DFT results

formula	symmetry	system	method	remark	result
a-Ga2O3	-	O atom (bonded to 4 Ga; 3.06 Å from the defect) at interstitial H (charge -1; as H on metal; nearest metals Ga at 1.6 Å, Ga at 2.1 Å, Ga at 2.8 Å, Ga at 2.8 Å and Ga at 3.5 Å)	r2SCAN	not checked against measurements; a learned potential made the glass; usually not the lowest form at this charge; without the cell's charged background, about 0.2 eV higher per unit of positive charge; with the core hole its sign may differ	initial-state O 1s binding-energy shift (relative to its element's mean in the defect-free film) 0.22 eV; initial-state O 1s binding-energy shift (relative to the same atom without the defect) -0.08 eV
wurtzite GaN	P63mc	As on N's site, charge +1, spin 1/2, about C1 symmetry, nucleus: Ga with 3 N at 1.92 to 1.93 Å and 1 As at 2.28 Å, 2.28 Å from the atom with the most spin	r2SCAN on HSE06 geometries	-	quadrupole coupling eQVzz/h of ⁶⁹Ga 13.4 MHz; net spin on the atom (in its Voronoi cell) 0.003 electrons
wurtzite AlN alloyed with Gd at 33.3% of the cation sites	-	Al32Gd16N48 SQS (one configuration), (0001) film strained biaxially by -2%, homogeneous +P to -P or reverse switching through the layered hexagonal structure	PBEsol	not checked against measurements	switching barrier 444.9 meV per formula unit; energy of the reversed state relative to the start, with the dopants left in place 4.4 meV per formula unit
low-density amorphous structure of InGaZnO4 at 5.53 grams per cubic centimetre	-	In atom (neighbours O at 2.10, 2.11, 2.11, 2.19 and 2.21 Å; nearest metal Ga at 3.12 Å; 5.01 Å from the defect) at an O vacancy (charge +1; the missing O was bonded to 3 In and 1 Ga; nearest metals In at 1.7 Å, Ga at 2.0 Å, In at 2.5 Å, In at 2.5 Å and Zn at 3.3 Å)	r2SCAN	not checked against measurements; a learned potential made the glass; this method's Ga and In couplings were 30 to 70% too small in two measured radicals; the isotropic part lacks core polarization; this form is never the stable one in HSE06	isotropic ¹¹⁵In hyperfine coupling 146 MHz; principal ¹¹⁵In hyperfine value (smallest in size) 143 MHz; principal ¹¹⁵In hyperfine value (middle in size) 143 MHz; principal ¹¹⁵In hyperfine value (largest in size) 152 MHz
amorphous HfO2 with 6.7 OH/nm²	-	reaction [C2H5O]* + HfI4 → I* + [C2H5O]HfI3 at a full inhibitor layer of ethanol (bound by EtOH + OH* → C2H5O* + H2O; 5.9 per nm²), lateral cell area: 1.19 nm²	r2SCAN+rVV10	not checked against measurements; in the adsorbed product the ligand only bridges to the surface; one patch of a glass that a learned potential made	reaction energy (from the separated reactants to the adsorbed products) -0.54 eV
Si(001)-2x1 with a chemisorbed H layer	-	band of the symmetric B-H stretch of BH2 bonded to two Ge (one mode per cell) at the reacting site after the step BH3(g) + H* → BH2* + H2(g) (at a surface Ge atom next to Ge), lateral cell size 2.4 nm²	PBEsol	not checked against measurements; the product may have lower forms	infrared intensity (per cell, field normal to the surface) 15 km/mol
wurtzite AlN alloyed with Sc at 25% of the cation sites	-	relaxed lattice parameters and positions (zero stress), one Al36Sc12N48 SQS, no configurational averaging	PBEsol	-	longitudinal sound speed along c at open circuit 9.02 km/s
methylated amorphous SiO2 (a model of SiOCH), with 2.8 Si-CH3 and 1.4 OH per nm²	-	reaction O-H* + Ru(EtCp)2 → O-Ru(EtCp)* + EtCpH (Ru(EtCp)2 = bis(ethylcyclopentadienyl)ruthenium) at a full inhibitor layer of methanesulfonic acid (bound by MeSO3H + OH* → CH3SO3* + H2O; 0.7 per nm²), 1.45 nm² cell, gas at 10 Pa	transition-state theory on HSE06-D3(BJ)//r2SCAN+rVV10	not checked against measurements; one patch of a glass that a learned potential made; the slab may have a lower form; with estimated vibrations	Arrhenius activation energy of the reaction from the adsorbed state (250 °C) 2.51 eV; log10 of the rate constant of the reaction from the adsorbed state in s⁻¹ (250 °C) -11.0; log10 of the reverse rate constant in s⁻¹ (250 °C) 7.8; Arrhenius activation energy of desorption of the gaseous product (250 °C) 1.12 eV; log10 of the rate constant of desorption of the gaseous product in s⁻¹ (250 °C) 8.4; log10 of the reaction probability per collision (250 °C) -23.0
HfZrO4 (hafnium zirconate)	Pc, monoclinic	interstitial In diffusion, an ordered alloy, path: the lowest for long-range travel along one line, charge +3	PBEsol	depends on the cell's size; not checked against measurements	migration barrier 2.10 eV
amorphous Al2O3 with 7.2 OH/nm²	-	reaction OH* + iPrOH → OiPr* + H2O (iPrOH = isopropanol), 1.11 nm² slab cell, gas phase at 10 Pa	transition-state theory on optB88-vdW//r2SCAN+rVV10	r2SCAN+rVV10 missed its lab check on sticking probabilities; one patch of a glass that a learned potential made; the slab has a lower form	log10 of the net rate per site in s⁻¹, ignoring competing reactions (150 °C) 1.9; log10 of the net rate per site in s⁻¹, ignoring competing reactions (250 °C) 2.1; log10 of the net rate per site in s⁻¹, ignoring competing reactions (350 °C) 1.6; log10 of the net rate per site in s⁻¹, ignoring competing reactions (450 °C) 1.3
H adatom overlayer on Si-terminated TiSi2(111) (C54 phase)	-	simulation cell of 1.36 nm² in the surface plane	rev-vdW-DF2	not checked against measurements	mean formation energy per adsorbate (0.7 per nm², against H2(g)) -0.26 eV; mean formation energy per adsorbate (4.4 per nm², against H2(g)) -0.24 eV
dissociation of adsorbed SiH3OC(CH3)(CHC(CH3)(O)) into adsorbed SiH2OC(CH3)(CHC(CH3)(O)) and an adsorbed H atom on the Co/Si-terminated (100) surface of CoSi	-	-	harmonic transition-state theory on optB88-vdW//rev-vdW-DF2	the same calculation in rev-vdW-DF2 missed its lab check on barriers; it probably has a faster way to split	log10 of the backward rate constant in s⁻¹ (300 °C, per site at unit coverages) 9.5; log10 of the reaction probability per collision from the gas (300 °C) 0.0
Cl-passivated Si0.75Ge0.25(001)-(2×1) strained to the Si lattice constant (−1.0%)	-	reaction GeH4(g) + Cl* → H* + GeH3Cl(g) (exchange with a surface group; the two bonds swap partners) at a surface Si atom, 2.36 nm² slab cell	r2SCAN+rVV10	one random arrangement of the alloy	H-Si distance at the transition state (a bond that the reaction forms) 1.58 Å; Ge-Cl distance at the transition state (a bond that the reaction forms) 2.61 Å; H-Ge distance at the transition state (a bond that the reaction breaks) 1.86 Å; Si-Cl distance at the transition state (a bond that the reaction breaks) 2.44 Å; lower bound on the transition state's imaginary frequency 289 cm-1
H + Pt system (two neutral atoms in free space)	-	lowest-energy electronic solution found, head-on encounter, energy as ECM	scalar-relativistic ωB97M-V	not checked against measurements	distance of closest approach (at 300 eV) 0.3744 Å; distance of closest approach (at 1000 eV) 0.2251 Å; distance of closest approach (at 3000 eV) 0.1313 Å
polar orthorhombic (Pca21) HfO2 with Al on 6.25% of the cation sites and compensating vacancies on 1.56% of the O sites	-	(001) film, 0% biaxial strain, Hf30Al2O63 SQS cell, homogeneous polarization switching with polar and spacer layers interchanged	r2SCAN+rVV10	-	mean travel of the anions relative to the cations 0.464 Å; effective charge of an anion over its travel -1.95 e
gaseous [AlCl2(SMe)]2	-	-	PBE0-D3(BJ)	-	dipole moment 0.69 D; HOMO energy -8.49 eV; theoretical HOMO-LUMO gap 7.03 eV; zero-point energy 230.5 kJ/mol; standard entropy at 298 K 549 J/(mol K); harmonic wavenumber of the strongest infrared band 478 cm-1
bilayer of H-MoSTe (S-Mo-Te from the bottom) on MoSe2 sliding from AbA BaB to AbA CbC stacking	-	stacking order: bottom → top, anions: uppercase, in-plane lattices: strained to match	rev-vdW-DF2	not checked against measurements	lattice constant 3.317 Å; change in the electrostatic potential step (vacuum above minus below) -51.1 mV; switchable 2D polarization (half the magnitude of the change in the vertical dipole per area) 0.226 pC/m
β-Si3N4(0001) slab terminated by 6.0 NH2 and 6.0 NH per square nanometer of surface	-	surface N atom (bonded to H and Si, and to Si of the adsorbate; donating an H bond to N; level with the adsorbate-free surface's top heavy atom) beside the adsorbed product of the step N-H* + SiH2Cl2 → N-SiH2Cl* + HCl, surface coverage 0.67 nm⁻²	r2SCAN ΔSCF on r2SCAN+rVV10 geometries	its lab check passed, but had no case like this; the product may have lower forms	core-level N 1s binding energy (from the vacuum level of the adsorbate-free surface, calibrated to one measured line) 401.65 eV; core-level N 1s binding-energy shift (relative to the substrate's own line) 1.23 eV; initial-state part of the N 1s shift (relative to the substrate's own line) 0.77 eV; final-state (screening) part of the N 1s shift (relative to the substrate's own line) 0.46 eV
a stack of amorphous SiO2 on β-Ga2O3(001)	-	interface 2	TASK	one small model of the interface; the same calculation in HSE06 missed its lab check	valence band offset (VBM of β-Ga2O3 less that of amorphous SiO2) -0.05 eV; conduction band offset (CBM of amorphous SiO2 less that of β-Ga2O3) 4.32 eV
SiC (carborundum)	P63mc, hexagonal	substitutional C on the Si site at the (5,3) triple Shockley stacking fault on the (0001) plane, polytype 4H, Zhdanov sequence running towards the Si face, q = 0, referenced to its cubic (k) site in the bulk	HSE06 on r2SCAN geometries (VASP)	not checked against measurements	site energy (0.9 Å from the fault's middle towards the anion face, in cubic stacking) 0.019 eV; site energy (1.6 Å from the fault's middle towards the cation face, in hexagonal stacking) 0.037 eV; site energy (4.1 Å from the fault's middle towards the cation face, in cubic stacking) -0.010 eV
boron interstitial in the subsurface region of Cu(111)	-	B areal density 2.0 nm⁻², energetically preferred site between 2.15 and 4.3 Å deep	r2SCAN+rVV10 on rescaled rev-vdW-DF2 geometries	the same calculation in rev-vdW-DF2 missed its lab check on pure metals	absorption energy (B taken from gaseous BH3 minus 3/2 H2, negative if exothermic) 0.77 eV; energy relative to B on the surface -0.19 eV
Si–N bond rupture upon HCl attack on the silicon nitride model compound Si(NHSiH3)2F-NHSiH3 in aqueous media	-	extra explicit H2O: 3, etchant: 1 mol/L, preassociated, mechanism: associative	LC-ωPBE-D3(BJ)/SMD//B3LYP-D4	this method missed its lab check; the change with temperature is unreliable; ωB97M-V's Si-N barriers are far below those from measured etch rates	log10 of the Eyring rate per bond in s⁻¹ (80 °C, 1 mol/L of preassociated etchant) -0.5
Sr and Ti co-doped wurtzite GaN (8.33% and 8.33% of cation sites, respectively)	-	relaxed lattice parameters and positions (zero stress), one Ga40Sr4Ti4N48 SQS, no configurational averaging	r2SCAN+rVV10	-	mean Bader charge of Ga 1.65 e; mean Bader charge of Sr 1.45 e; mean Bader charge of Ti 2.05 e; mean Bader charge of N -1.66 e
BaIrIn4 intermetallic	Pmma, orthorhombic	r2SCAN-relaxed structure, b < c < a	r2SCAN + SOC	-	ballistic conductance per area (across the (001) plane) 0.193 ×10¹⁵ S/m²; ballistic conductance per area (across the (100) plane) 0.200 ×10¹⁵ S/m²; ballistic conductance per area (across the (010) plane) 0.299 ×10¹⁵ S/m²; ballistic conductance per area (across the (110) plane) 0.290 ×10¹⁵ S/m²; ballistic conductance per area (across the (101) plane) 0.210 ×10¹⁵ S/m²; ballistic conductance per area (across the (011) plane) 0.289 ×10¹⁵ S/m²